crystal, symmetry, system, functional, remark, γ_surf [J/m^2]
FeCo2 (001) surface, C2/m, d_slab = 15.8 Å, SOGGA, doubtful: it includes the strain energy of another functional's geometry, 3.17